Computed values

B₂NP in P4̄m2, no. 115, under an applied pressure of 4 GPa / LAK / V/N 8.6 Å³/atom
In₃GaP₂Sb₂ in R3m, no. 160, +3.6% (0001) biaxial strain / rev-vdW-DF2 / V/N 31.3 Å³/atom
Ca₂Ru in Fm3̄m, no. 225 / r²SCAN (remark: without LO-TO splitting) / highest Γ-point phonon frequency 191 cm^-1
SnCd2SSe2 in P3m1 / GGA-PBEsol / lowest Γ-point phonon frequency excluding acoustic modes (imaginary reported as negative) 60.23 cm^-1
GaB₂N₂P in I4̄m2, no. 119 / r²SCAN (remark: without LO-TO splitting) / highest Γ-point phonon frequency 943 cm^-1
zinc blende MgSe, under an applied pressure of 1 GPa / HLE16 / calculated VBM–CBM gap 4.09 eV [measured: MgSe (zinc blende, F-43m) at ambient pressure: band gap 4.05 eV (300 K)]
CaIn₂O₄ in Cmcm, no. 63 / r²SCAN / formation enthalpy -2.25 eV per atom
GaAl₃N₂P₂ in Pm, no. 6, uniaxial strain ε = +3% along [001] / r²SCAN / lattice parameter along the a axis 5.632 Å / cell length b 3.440 Å / c-axis length 6.238 Å / density 3.307 g/cm3 / average distance from each atom to its closest neighbor 2.040 Å / shortest center-to-vertex distance in the P coordination polyhedron 2.290 Å
BeZn₃Se₄ in I4̄2m, no. 121 / r²SCAN / density 5.098 g/cm3 / average distance from each atom to its closest neighbor 2.328 Å / lattice parameter along the a axis 5.542 Å / c-axis length 11.05 Å / average nearest-neighbor distance at the 4-coordinate Se site 2.400 Å
HgMg3S4 in P-4m2 / PET-OMAD-S (machine-learned potential) / K0 56 GPa
SrPtO₃ in Imma, no. 74, +2% (100) biaxial strain / r²SCAN / calculated VBM–CBM gap 0.38 eV
delta-HfN, uniaxial strain ε = +1.2% along [111] / PET-MAD-S 1.6 (machine-learned potential) / E_strained − E_unstrained 1.051 meV per atom / stress along the uniaxial loading direction (positive for tension) 2.613 GPa